First-principles data

GGA-PBEsol predicts that ordered Zn0.5Cd0.5Ge0.5Si0.5O3 (R3) has a computed band gap of 2.4 eV.
GGA-PBEsol gives Cu6SeS5 (P3m1) (shear strain of +3% between the [0001] and [1-100] directions) a density of states within about 0.4 eV of the Fermi level of 0.308 states/eV per atom, an energy relative to the unstrained cell of 0.535 meV/atom and a shear stress of 0.397 GPa.
GGA-PBEsol predicts that Si3GeSn2 (I-4m2) (at p = 2 GPa) has a lowest optical phonon at the zone centre (negative if imaginary) of 59.27 cm⁻¹.
GGA-PBEsol predicts that Y4As2Te3 (P-6m2) has a volume of 30 Å³ per atom.
HSE predicts that ordered Ge0.75Si0.25O2 (C2/m) (uniaxially strained by -2.4% along [100]) has a computed smallest direct gap of 4.431 eV.
bond-order (force field) gives GaAs (gallium(III) arsenide) ((001) plane strained biaxially by +1%) an energy relative to the unstrained cell of 1.720 meV/atom and a mean in-plane stress, positive in tension of 1.203 GPa.
PBEsol+D3(BJ) gives Li6NCl3 (I4/m) a hole mass (harmonic mean over directions) of 2.815 m_e.
DFT-LDA predicts that ordered Mg0.5Zn0.5I2 (P2/m) has a hole mass (harmonic mean over directions) of 0.646 m_e.